Simulation summary

Nb-Zn-Al compound Nb2ZnAl3 (space group P63/mmc, #194) | r2SCAN | volume 15 Å³ per atom